{"compound": "SrZn₂P₂(0001)/SrWO₄(101) stack", "method": "r2SCAN+rVV10", "work of separation [J/m²]": 0.62, "shortest distance across [Å]": 2.07, "interface dipole [eV]": 1.54}
{"compound": "Cmcm MgTi2O5(001) on F-43m AlSb(110)", "method": "r2SCAN+rVV10", "work of separation [J/m²]": 0.72, "shortest distance across [Å]": 1.76, "interface dipole [eV]": -0.93}
{"compound": "ErSb(100)/Ti₂AlN(0001) stack", "method": "r2SCAN+rVV10", "work of separation [J/m²]": 2.58, "shortest distance across [Å]": 2.72, "contact potential [eV]": -0.72}
{"compound": "MgPd(100)/SrMg₂Bi₂(101̄1) stack", "method": "r2SCAN+rVV10", "remark": "this method failed a lab check: work of separation", "work of separation [J/m²]": 1.66}
{"compound": "hexagonal MoS₂(0001)/PbS(111) stack", "method": "r2SCAN+rVV10", "work of separation [J/m²]": 0.26, "shortest distance across [Å]": 3.29, "interface dipole [eV]": 0.55}
{"compound": "Ni₃Ge(110)/CdZnTe₂(112) [zincblende (110)] stack", "method": "r2SCAN+rVV10", "remark": "this method failed a lab check: work of separation", "work of separation [J/m²]": 2.00}
{"compound": "PdTe₂(0001)/rhombohedral InSe(0001) stack", "method": "r2SCAN+rVV10", "remark": "this method failed a lab check: work of separation", "work of separation [J/m²]": 0.30}
{"compound": "TaN(101̄0) [P6̄m2]/InSe(0001) [P6̄m2] stack", "method": "r2SCAN+rVV10", "remark": "this method failed a lab check: work of separation", "work of separation [J/m²]": 0.32}